Calculations on the (210) surface of Hf₂Sn in Pnma with r2SCAN yield a molecular H₂O adsorption energy (DFT, r2SCAN) of -0.90 eV.
Calculations on the (113̄) surface of ZrNi₃Si₂ in C2/m with r2SCAN yield a molecular H₂O adsorption energy (DFT, r2SCAN) of -1.08 eV.
With r2SCAN, we obtain for the (101̄10) surface of Ti₅CN₄ in R3̄m a molecular H₂O adsorption energy (DFT, r2SCAN) of -0.61 eV.
With r2SCAN, we obtain for the (114) surface of Pt₄Cu₃Ge in I4/mmm a molecular H₂O adsorption energy (DFT, r2SCAN) of -0.45 eV.
Calculations on the (221) surface of Zr₈N₇ in C2/m with r2SCAN yield a molecular H₂O adsorption energy (DFT, r2SCAN) of -0.74 eV.
Calculations on the (0001) surface of Sn₄As₃ in R3̄m with r2SCAN yield a molecular H₂O adsorption energy (DFT, r2SCAN) of -0.12 eV.
With r2SCAN, we obtain for the (110) surface of C11b HfPd₂ a molecular H₂O adsorption energy (DFT, r2SCAN) of -1.04 eV.
Calculations on the (0001) surface of Zr₅Ge₃ in P6₃/mcm with r2SCAN yield a molecular H₂O adsorption energy (DFT, r2SCAN) of -0.93 eV.
With r2SCAN, we obtain for the (001) surface of Zr2Nb2C3 in C2/m a molecular H₂O adsorption energy (DFT, r2SCAN) of -1.02 eV.
Calculations on the (112) surface of DyRhGa₅ in P4/mmm with r2SCAN yield a molecular H₂O adsorption energy (DFT, r2SCAN) of -0.87 eV.
Calculations on the (011̄2) surface of Hf₃Co₈Ga in R3m with r2SCAN yield a molecular H₂O adsorption energy (DFT, r2SCAN) of -1.14 eV.
With r2SCAN, we obtain for the (0001) surface of La₅Sb₃ in P6₃/mcm a molecular H₂O adsorption energy (DFT, r2SCAN) of -0.81 eV.
With r2SCAN, we obtain for the (102) surface of Rh₄SnSb in Pmc2₁ a molecular H₂O adsorption energy (DFT, r2SCAN) of -0.55 eV.
With r2SCAN, we obtain for the (100) surface of Hf5Ge2Si2 in Cmce a molecular H₂O adsorption energy (DFT, r2SCAN) of -1.15 eV.
With r2SCAN, we obtain for the (100) surface of In₂BiSe in I4₁/amd a molecular H₂O adsorption energy (DFT, r2SCAN) of -0.49 eV.
Calculations on the (10-14) surface of HfTiC2 in R-3m with r2SCAN yield a molecular H₂O adsorption energy (DFT, r2SCAN) of -0.76 eV.
With r2SCAN, we obtain for the (211) surface of Hf3Ge2 in P4/mbm a molecular H₂O adsorption energy (DFT, r2SCAN) of -1.39 eV.
With r2SCAN, we obtain for the (101) surface of Mn₉Ga₇ in P4mm a molecular H₂O adsorption energy (DFT, r2SCAN) of -0.52 eV.
Calculations on the (010) surface of CaPtIn in Pnma with r2SCAN yield a molecular H₂O adsorption energy (DFT, r2SCAN) of -0.96 eV.
With r2SCAN, we obtain for the (201) surface of Fe₅Ir₇ in Cmmm a molecular H₂O adsorption energy (DFT, r2SCAN) of -0.50 eV.
With r2SCAN, we obtain for the (100) surface of Fe₇Ni in Im3̄m a molecular H₂O adsorption energy (DFT, r2SCAN) of -0.59 eV.
With r2SCAN, we obtain for the (001) surface of MgZr₄N₅ in I4/m a molecular H₂O adsorption energy (DFT, r2SCAN) of -0.64 eV.
Calculations on the (0001) surface of Hf₃GaC₂ in P6₃/mmc with r2SCAN yield a molecular H₂O adsorption energy (DFT, r2SCAN) of -0.82 eV.
With r2SCAN, we obtain for the (10-14) surface of Hf2CN in R-3m a molecular H₂O adsorption energy (DFT, r2SCAN) of -0.77 eV.
Calculations on the (11-20) surface of Mn4Co3 in R-3 with r2SCAN yield a molecular H₂O adsorption energy (DFT, r2SCAN) of -0.84 eV.
With r2SCAN, we obtain for the (110) surface of Pd₅B in P2₁/c a molecular H₂O adsorption energy (DFT, r2SCAN) of -0.68 eV.
With r2SCAN, we obtain for the (001) surface of Ti₆VGa₅ in P2/m a molecular H₂O adsorption energy (DFT, r2SCAN) of -0.81 eV.
With r2SCAN, we obtain for the (001) surface of Nb3Be3Ga2 in Cmcm a molecular H₂O adsorption energy (DFT, r2SCAN) of -0.99 eV.
With r2SCAN, we obtain for the (101) surface of Ni₅SiB in P4/nbm a molecular H₂O adsorption energy (DFT, r2SCAN) of -0.69 eV.
Calculations on the (001) surface of In4GeS3 in I4/mmm with r2SCAN yield a molecular H₂O adsorption energy (DFT, r2SCAN) of -0.54 eV.
With r2SCAN, we obtain for the (112̄1) surface of zeta′-Ag₂Ga a molecular H₂O adsorption energy (DFT, r2SCAN) of -0.30 eV.
With r2SCAN, we obtain for the (0001) surface of LiFe₆Ge₅ in R3̄m a molecular H₂O adsorption energy (DFT, r2SCAN) of -0.43 eV.